| Crystal | Space group | Method | Result |
|---|---|---|---|
| Sc$_{20}$O$_{19}$ | I4/m | hybrid DFT (HSE06) | calculated band gap 0.00 eV |
| CuInTi4Se8 | R3m | DFT (r2SCAN) | main component V$_{zz}$ of the EFG tensor at Cu 0.39 ×10²¹ V/m²; Cu-site field-gradient asymmetry parameter 0.00; absolute value of eQV_zz/h at the copper nucleus 2.09 MHz; highest ν$_{NQR}$(Cu) 1.05 MHz; main component V$_{zz}$ of the EFG tensor at In -4.02 ×10²¹ V/m²; In-site field-gradient asymmetry parameter 0.00 |